First-principles data

tetragonal HgSrBr4 (space group I41/a); r2SCAN; ΔE_f -1.5 eV per atom
orthorhombic ZrCaO3; PBE0; ΔE_f -3.4 eV per atom [measured: formation enthalpy -1765.2 kJ/mol, or -3.6591 eV/atom (298 K)]
AlZr2N MAX phase; r2SCAN; ΔE_f -1.2 eV per atom
orthorhombic Sc3Se2S (space group Immm); r2SCAN; ΔE_f -1.9 eV per atom
Zr5Sn4 (space group P63/mcm); r²SCAN+rVV10; ΔE_f -0.7 eV per atom
GaCrO3 (space group R-3); r²SCAN+U; ΔE_f -2.3 eV per atom
monoclinic WSeCl3 (space group C2/m); HSE06; ΔE_f -0.8 eV per atom
orthorhombic Sc2SrO4 (space group Cmcm); r2SCAN; ΔE_f -3.6 eV per atom
rhombohedral W3V3Si2 (space group R32); r2SCAN; ΔE_f -0.4 eV per atom
6H-Ta2SrBa3O9; HSE06; ΔE_f -3.1 eV per atom
tetragonal Mo2TaO6 (space group P42/mnm); r²SCAN+rVV10; ΔE_f -2.4 eV per atom
2H-SiC (space group P63mc); HSE06; ΔE_f -0.3 eV per atom [measured: SiC (phase not stated): formation enthalpy -15 kcal/mol (298 K)]
cubic Sn12Pd4La (space group Im-3); r2SCAN; ΔE_f -0.4 eV per atom
tetragonal Ni4La2LiGe3 (space group P4mm); r2SCAN; ΔE_f -0.5 eV per atom
monoclinic W4Mg4La5NaO24 (space group Cm); r²SCAN+rVV10; ΔE_f -3.1 eV per atom
Hg8Pb3 (space group P-1); r2SCAN; ΔE_f 0.0 eV per atom